compound; symmetry; case; theory; remark; result
diffusion of the Mo vacancy along the coincidence interface of tetragonal MoSi2(110) with Si-terminated 3C-SiC(111); -; matched at 4:9 surface cells, rotated by 0.1°, SiC strained by -2% and -2.3%; DFT-r2SCAN; "this method missed its lab check; an idealized interface; may depend on the cell's width"; "diffusion barrier along [-111] 3.67 eV; in-plane diffusion barrier normal to [-111] 3.93 eV; lowest-direction migration energy relative to bulk -2.23 eV; migration barrier in the easiest direction minus the bulk's, plus the segregation energy -3.83 eV"
α-Ti; P6_3/mmc; silicon–vacancy pair moving on the titanium sublattice, path: the lowest for long-range travel within one plane; RPBE; -; migration barrier 1.04 eV
Zr; P63/mmc; Co migration by the interstitial mechanism; optB86b-vdW on r²SCAN geometries; "not checked against measurements; a lower path may be missing; activation energies built on it missed their lab check"; "diffusion barrier along [001] 0.36 eV; 3D migration barrier 0.36 eV"
W2C; P-31m; copper diffusing by the vacancy mechanism, W-site substitutional–vacancy pair, vacancy also on the W site; RPBE on r²SCAN geometries; "not checked against measurements; activation energies built on it missed their lab check"; "diffusion barrier along [001] 2.76 eV; upper bound on the 3D migration barrier 3.00 eV; highest saddle-point energy for solute jumps, relative to the most stable solute–vacancy pair 2.48 eV"
extra Ir atom adsorbed on the terminating Ir/Si layer of MnP-type IrSi(010); -; bulk-truncated surface; DFT-PBEsol; "the same calculation in r2SCAN missed its lab check on pure metals' adatoms; the perfect crystal would probably distort at 0 K; a lower path may exist; this ideal face wouldn't be stable in equilibrium; the crystal distorts easily, so it may depend on the cell"; migration barrier perpendicular to [100] 2.51 eV
C; Fd-3m; migration of the cobalt interstitial, path: the lowest for long-range travel, charge +1; DFT-HSE06; -; migration barrier 0.95 eV
Rh adatom on Rh-terminated Pnma Rh2Si(100); -; ideal surface with the energetically preferred termination; DFT-r2SCAN; this method missed its lab check on pure metals' adatoms; "diffusion barrier Em along [010] 1.02 eV; sum of formation and migration energies for diffusion along [010], stoichiometric composition at 300 °C 1.52 eV"
RuTi; Pm-3m; cobalt diffusing by the vacancy mechanism, Ru-site substitutional–vacancy pair, vacancy also on the Ru site; RPBE on r²SCAN geometries; "not checked against measurements; an upper bound; activation energies built on it missed their lab check"; "3D migration barrier 3.91 eV; highest saddle-point energy for solute jumps, relative to the most stable solute–vacancy pair 3.02 eV"
Si vacancy on Si-terminated A15 Mo3Si(210); -; ideal surface with the energetically preferred termination; DFT-PBEsol; "the same calculation in r2SCAN missed its lab check on pure metals' adatoms; this ideal face wouldn't be stable in equilibrium"; "diffusion barrier Em along [001] 2.41 eV; sum of formation and migration energies for diffusion along [001], stoichiometric composition at 300 °C 4.27 eV"
diamond cubic Si; Fd-3m; Sn migration by the vacancy mechanism, path: the lowest for long-range travel, on Si's site, paired with a vacancy of Si, charge -1; DFT-r2SCAN; -; migration barrier 1.45 eV
diffusion of the Si vacancy along the (110) twin boundary in MnP-type NiSi; -; -; DFT-PBEsol; not checked against measurements; "diffusion barrier along [001] 0.61 eV; diffusion barrier along [1-10] 0.61 eV; lowest-direction migration energy relative to bulk -0.34 eV; migration barrier in the easiest direction minus the bulk's, plus the segregation energy -1.02 eV"
anatase TiO2; I41/amd; B migration by the interstitial mechanism, path: the lowest for long-range travel, charge +3; DFT-PBEsol; not checked against measurements; "migration barrier 1.01 eV; migration volume (positive if pressure raises the barrier) 2.0 Å³; slope of migration energy vs. tensile biaxial strain in the (001) plane -66 meV/%; lower limit over orientations of the slope of hopping barrier versus tensile strain, uniaxial loading along [100] -33 meV/%; (∂Em/∂ε)_max over orientations, uniaxial stress along [100], tension positive -22 meV/%"